Calculated properties

formula	system	functional	remark	result
hydroxylated monoclinic ZrO2(-111), with 4.5 bridging OH per nm²	surface O atom (bonded to Zr, and to Zr of the adsorbate; 0.4 Å above the adsorbate-free surface's top heavy atom) beside the adsorbed product of the step O-Zr(C5H5)(NMe2)2* + O3 → O-Zr(NMe2)2(C5H5O3)* (earlier: ZrCp(NMe2)3 binds at O-H and loses NMe2 as HNMe2), coverage 0.75 per nm²	HSE06 ΔSCF on r2SCAN+rVV10 geometries	its lab check passed, but had no case like this; the product may have lower forms	O 1s XPS binding energy referred to the vacuum level of the surface before adsorption and calibrated to a single measured peak 534.43 eV; O 1s core-level shift with respect to the substrate line -0.20 eV
Ru(0001) with a quarter monolayer of atomic oxygen adsorbed at hcp hollows in a (2×2) arrangement	surface O atom (bonded to 3 Ru, and to Ru of the adsorbate; 0.1 Å above the adsorbate-free surface's top heavy atom) beside the adsorbed product of the step Ru(EtCp)2 → Ru(EtCp)* + EtCp*, coverage 0.99 per nm²	RPBE ΔSCF on r2SCAN+rVV10 geometries	its lab check passed, but had no case like this; the product may have lower forms	O 1s core-electron binding energy (CEBE) from EF on a scale anchored to one measured line 530.56 eV